[binary-encounter-Bethe (BEB) theory on G0W0 levels//ωB97X-D3(BJ)] gaseous MoO(OMe)2, name: dimethoxooxomolybdenum (remark: not checked against measurements; a ground state's spin is unsure): total electron-impact ionization cross section at 50 eV = 15.3 Å², total electron-impact ionization cross section at 70 eV = 16.5 Å², total electron-impact ionization cross section at 100 eV = 16.4 Å², total electron-impact ionization cross section at 200 eV = 13.5 Å², total electron-impact ionization cross section at 500 eV = 8.19 Å², total electron-impact ionization cross section at 1000 eV = 5.03 Å²
[binary-encounter-Bethe (BEB) theory on G0W0 levels//ωB97X-D3(BJ)] gaseous Nb(NEt2), name: (diethylamido)niobium (remark: not checked against measurements): total electron-impact ionization cross section at 50 eV = 22.1 Å², total electron-impact ionization cross section at 70 eV = 22.6 Å², total electron-impact ionization cross section at 100 eV = 21.5 Å², total electron-impact ionization cross section at 200 eV = 16.6 Å², total electron-impact ionization cross section at 500 eV = 9.55 Å², total electron-impact ionization cross section at 1000 eV = 5.74 Å²
[binary-encounter-Bethe (BEB) theory on G0W0 levels//ωB97X-D3(BJ)] gaseous HfCpH2, name: (cyclopentadienyl)dihydridohafnium (remark: not checked against measurements): total electron-impact ionization cross section at 50 eV = 17.6 Å², total electron-impact ionization cross section at 70 eV = 18.1 Å², total electron-impact ionization cross section at 100 eV = 17.2 Å², total electron-impact ionization cross section at 200 eV = 13.3 Å², total electron-impact ionization cross section at 500 eV = 7.67 Å², total electron-impact ionization cross section at 1000 eV = 4.62 Å²
[binary-encounter-Bethe (BEB) theory on G0W0 levels//ωB97X-D3(BJ)] gaseous IrCp(C2Me2)(CO), name: (2-butyne)(carbonyl)(cyclopentadienyl)iridium (remark: not checked against measurements): total electron-impact ionization cross section at 50 eV = 32.2 Å², total electron-impact ionization cross section at 70 eV = 33.8 Å², total electron-impact ionization cross section at 100 eV = 32.7 Å², total electron-impact ionization cross section at 200 eV = 25.9 Å², total electron-impact ionization cross section at 500 eV = 15.2 Å², total electron-impact ionization cross section at 1000 eV = 9.22 Å²
[binary-encounter-Bethe (BEB) theory on G0W0 levels//ωB97X-D3(BJ)] gaseous HfOCl, name: chlorooxohafnium (remark: not checked against measurements): total electron-impact ionization cross section at 50 eV = 9.70 Å², total electron-impact ionization cross section at 70 eV = 10.1 Å², total electron-impact ionization cross section at 100 eV = 9.72 Å², total electron-impact ionization cross section at 200 eV = 7.68 Å², total electron-impact ionization cross section at 500 eV = 4.51 Å², total electron-impact ionization cross section at 1000 eV = 2.73 Å²
[binary-encounter-Bethe (BEB) theory on G0W0 levels//ωB97X-D3(BJ)] gaseous LaMe2, name: dimethyllanthanum (remark: not checked against measurements): total electron-impact ionization cross section at 50 eV = 15.1 Å², total electron-impact ionization cross section at 70 eV = 15.0 Å², total electron-impact ionization cross section at 100 eV = 13.9 Å², total electron-impact ionization cross section at 200 eV = 10.3 Å², total electron-impact ionization cross section at 500 eV = 5.79 Å², total electron-impact ionization cross section at 1000 eV = 3.44 Å²
[binary-encounter-Bethe (BEB) theory on G0W0 levels//ωB97X-D3(BJ)] gaseous P(NEt2)2(OH), name: bis(diethylamino)(hydroxy)phosphine (remark: not checked against measurements): total electron-impact ionization cross section at 50 eV = 32.8 Å², total electron-impact ionization cross section at 70 eV = 34.6 Å², total electron-impact ionization cross section at 100 eV = 33.6 Å², total electron-impact ionization cross section at 200 eV = 26.6 Å², total electron-impact ionization cross section at 500 eV = 15.5 Å², total electron-impact ionization cross section at 1000 eV = 9.40 Å²
[binary-encounter-Bethe (BEB) theory on G0W0 levels//ωB97X-D3(BJ)] gaseous Pt(cod), name: (1,5-cyclooctadiene)platinum (remark: not checked against measurements): total electron-impact ionization cross section at 50 eV = 30.2 Å², total electron-impact ionization cross section at 70 eV = 31.3 Å², total electron-impact ionization cross section at 100 eV = 30.0 Å², total electron-impact ionization cross section at 200 eV = 23.5 Å², total electron-impact ionization cross section at 500 eV = 13.7 Å², total electron-impact ionization cross section at 1000 eV = 8.27 Å²
[binary-encounter-Bethe (BEB) theory on G0W0 levels//ωB97X-D3(BJ)] gaseous Cu(NH3), name: amminecopper (remark: not checked against measurements): total electron-impact ionization cross section at 50 eV = 8.38 Å², total electron-impact ionization cross section at 70 eV = 8.76 Å², total electron-impact ionization cross section at 100 eV = 8.70 Å², total electron-impact ionization cross section at 200 eV = 7.55 Å², total electron-impact ionization cross section at 500 eV = 5.06 Å², total electron-impact ionization cross section at 1000 eV = 3.30 Å²
[binary-encounter-Bethe (BEB) theory on G0W0 levels//ωB97X-D3(BJ)] gaseous ZrCp(NMe2)2, name: (cyclopentadienyl)bis(dimethylamido)zirconium (remark: not checked against measurements): total electron-impact ionization cross section at 50 eV = 34.8 Å², total electron-impact ionization cross section at 70 eV = 36.3 Å², total electron-impact ionization cross section at 100 eV = 34.9 Å², total electron-impact ionization cross section at 200 eV = 27.3 Å², total electron-impact ionization cross section at 500 eV = 15.8 Å², total electron-impact ionization cross section at 1000 eV = 9.54 Å²
[binary-encounter-Bethe (BEB) theory on G0W0 levels//ωB97X-D3(BJ)] gaseous ZrI3, name: zirconium triiodide (remark: not checked against measurements): total electron-impact ionization cross section at 50 eV = 21.5 Å², total electron-impact ionization cross section at 70 eV = 21.0 Å², total electron-impact ionization cross section at 100 eV = 19.2 Å², total electron-impact ionization cross section at 200 eV = 13.9 Å², total electron-impact ionization cross section at 500 eV = 7.65 Å², total electron-impact ionization cross section at 1000 eV = 4.51 Å²
[binary-encounter-Bethe (BEB) theory on G0W0 levels//ωB97X-D3(BJ)] gaseous TeMe(NiPr2), name: (diisopropylamido)(methyl)tellurium (remark: not checked against measurements): total electron-impact ionization cross section at 50 eV = 28.6 Å², total electron-impact ionization cross section at 70 eV = 29.6 Å², total electron-impact ionization cross section at 100 eV = 28.2 Å², total electron-impact ionization cross section at 200 eV = 21.8 Å², total electron-impact ionization cross section at 500 eV = 12.5 Å², total electron-impact ionization cross section at 1000 eV = 7.49 Å²